Simulation summary

crystal & space group & case & theory & result & experimental value \\
\hline
2H-GeC & - & - & DFT (PBE) & lowest optical phonon at the zone centre (negative if imaginary) 151.9 cm⁻¹; mean electronic relative permittivity 8.037; long-wavelength refractive index (mean over directions) 2.835; birefringence (extraordinary less ordinary index) 0.061 & - \\
hexagonal diamond Si & P63/mmc & +4.5% biaxial strain parallel to (0001) & rSCAN & lowest optical phonon at the zone centre (negative if imaginary) 109.8 cm⁻¹ & - \\
Al2InGa3As6 & P31m & +0.8% biaxial strain parallel to (0001) & MACE-MPA-0 (machine-learned potential) & lowest optical phonon at the zone centre (negative if imaginary) 58.24 cm⁻¹ & - \\
K2Ag2SeTe & P4mm & -1% biaxial strain in the (001) plane & DFT (PBEsol) & lowest optical phonon at the zone centre (negative if imaginary) 27.20 cm⁻¹ & - \\
rock-salt TiN & Fm-3m & under uniaxial strain of +1% in the [001] direction & PW91 & lowest optical phonon at the zone centre (negative if imaginary) 475.7 cm⁻¹ & - \\
ordered PbS0.75Se0.25 & Cmmm & biaxially strained by +3% in the (001) plane, cell otherwise fixed & PET-OMat-S (machine-learned potential) & lowest optical phonon at the zone centre (negative if imaginary) -71.62 cm⁻¹ & - \\
TiWRuCu & P4mm & - & DFT (PBE) & lowest optical phonon at the zone centre (negative if imaginary) 161.0 cm⁻¹ & - \\
ordered Sn0.125Si0.875C & P3m1 & under uniaxial strain of -3% in the [0001] direction & r²SCAN+D3(BJ) & lowest optical phonon at the zone centre (negative if imaginary) 80.68 cm⁻¹; mean electronic relative permittivity 6.837; long-wavelength refractive index (mean over directions) 2.615; birefringence (extraordinary less ordinary index) 0.036 & - \\
hcp Co & - & +1.6% biaxial strain parallel to (0001) & r2SCAN meta-GGA & lowest optical phonon at the zone centre (negative if imaginary) -268.6 cm⁻¹ & - \\
Ti4InAlN2 & P-6m2 & - & PET-OMAD-S (machine-learned potential) & lowest optical phonon at the zone centre (negative if imaginary) 76.20 cm⁻¹ & - \\
wurtzite ZnO & - & - & DFT (PBEsol) & lowest optical phonon at the zone centre (negative if imaginary) 94.29 cm⁻¹ & - \\
CSi3 & P-4m2 & under 9 GPa & GFN1-xTB (tight binding) & lowest optical phonon at the zone centre (negative if imaginary) 162.8 cm⁻¹ & - \\
BeBrCl & Pbam & -3% uniaxial strain along [001] & PBE+D3(BJ) & lowest optical phonon at the zone centre (negative if imaginary) 32.91 cm⁻¹; mean electronic relative permittivity 2.882; long-wavelength refractive index (mean over directions) 1.698 & - \\
PbSnSSe & P4/mmm & - & DFT (PBE) & lowest optical phonon at the zone centre (negative if imaginary) -104.3 cm⁻¹ & - \\
MoTe2 & - & two-dimensional structure, biaxially strained in plane by -0.5% & Stillinger-Weber (force field) & lowest optical phonon at the zone centre (negative if imaginary) 116.7 cm⁻¹ & - \\
TiAlC2 & P4/mmm & - & rev-vdW-DF2 & lowest optical phonon at the zone centre (negative if imaginary) 202.8 cm⁻¹ & - \\
ordered HgS0.5Se0.5 & P3m1 & -2% biaxial strain parallel to (0001) & DFT (PBE) & lowest optical phonon at the zone centre (negative if imaginary) 20.46 cm⁻¹ & - \\
HfSSe & - & sheet, +1.5% biaxial strain in its plane & DFT-LDA & lowest optical phonon at the zone centre (negative if imaginary) 108.6 cm⁻¹ & - \\
ordered Cd0.5Zn0.5S & P-4m2 & - & PET-MAD-S 1.6 (machine-learned potential) & lowest optical phonon at the zone centre (negative if imaginary) 68.94 cm⁻¹ & - \\
WSe2 & - & two-dimensional structure & r2SCAN meta-GGA & lowest optical phonon at the zone centre (negative if imaginary) 172.9 cm⁻¹ & - \\
Zn3SSeTe & Imm2 & - & DFT (PBEsol) & lowest optical phonon at the zone centre (negative if imaginary) 55.29 cm⁻¹ & - \\
CuPTe2 & P-4m2 & - & SevenNet-0 (machine-learned potential) & lowest optical phonon at the zone centre (negative if imaginary) 50.29 cm⁻¹ & - \\
hexagonal close-packed Mg & - & - & vdW-DF-cx & lowest optical phonon at the zone centre (negative if imaginary) 154.4 cm⁻¹ & - \\
ferroelectric LiNbO3 & R3c & -3% uniaxial strain along [1-100], other dimensions held & DFT (PBEsol) & lowest optical phonon at the zone centre (negative if imaginary) 154.4 cm⁻¹; mean electronic relative permittivity 5.497; long-wavelength refractive index (mean over directions) 2.345 & unstrained LiNbO3 (R3c): electronic permittivity 4.5 (single crystal, at 1060 nm, square of refractive index at 1.06 um), refractive index 2.3 (at 488 nm, 298 K) \\
cubic perovskite YAlO3 & Pm-3m & - & MACE-MPA-0 (machine-learned potential) & lowest optical phonon at the zone centre (negative if imaginary) -47.14 cm⁻¹ & - \\
Se & P3121 & under uniaxial strain of +2% in the [0001] direction & PBE+D3(BJ) & lowest optical phonon at the zone centre (negative if imaginary) 125.5 cm⁻¹ & - \\
Al2NP & P3m1 & - & PBE+D3(BJ) & lowest optical phonon at the zone centre (negative if imaginary) 79.05 cm⁻¹ & - \\
ordered Hf0.5Ti0.5Se2 & Pc & - & SevenNet-0 (machine-learned potential) & lowest optical phonon at the zone centre (negative if imaginary) 33.86 cm⁻¹ & - \\
ZnSn3O4 & I4mm & - & r²SCAN+rVV10 & lowest optical phonon at the zone centre (negative if imaginary) 90.59 cm⁻¹ & - \\
TiO2(B) & - & under 2 GPa & DFT (PBE) & lowest optical phonon at the zone centre (negative if imaginary) 118.2 cm⁻¹ & - \\
ordered W0.5Mo0.5O3 & P4mm & - & PET-MAD-S 1.6 (machine-learned potential) & lowest optical phonon at the zone centre (negative if imaginary) -177.6 cm⁻¹ & - \\
MgScSe2I & I-4m2 & at 6 GPa & DFT (PBEsol) & lowest optical phonon at the zone centre (negative if imaginary) -29.68 cm⁻¹ & - \\